Simulation summary

compound	system	method	remark	¹⁷O quadrupolar coupling constant C_Q [MHz]
low-density a-InGaZnO$_{4}$ model with ρ = 4.75 g·cm⁻³	O atom (bonded to 1 In and 2 Ga at 1.84 to 2.14 Å), sample 3, generated by quenching, no defect introduced	r²SCAN with semicore states	such values missed their lab check; a learned potential made the glass	4.35